DFT results

Calculations on CH2NH adsorbed on the Cu (111) facet with rev-vdW-DF2 yield a ΔZPE_ads of 0.06 eV, a Bader net charge Q_ads of 0.04 e, a work-function difference between the surface with and without the adsorbate, one adsorbate per 0.9 nm² of -1.19 eV and an upper end of the adsorbate's harmonic vibrational spectrum of 3341 cm⁻¹. Calculations on an In atom (with a share of the trapped electrons; neighbours O at 2.15, 2.17, 2.20 and 2.34 Å; nearest metal In at 2.85 Å; 2.62 Å from the defect) at interstitial H (charge -1; as a hydroxyl; nearest metals Ga at 2.4 Å, In at 2.6 Å, In at 2.6 Å, In at 2.6 Å and In at 2.9 Å) in amorphous In-Ga-Zn-O (In:Ga:Zn = 2:2:1) with r²SCAN ΔSCF (remark: not checked against measurements; a learned potential made the glass; it may ionize in a larger cell; metals trap two of the electrons, and in HSE06 such forms are almost never as stable as charge +1; without the cell's charged background, about 0.2 eV higher per unit of positive charge) yield an In 3d core-level binding energy shift relative to the In average in the defect-free film of -0.55 eV.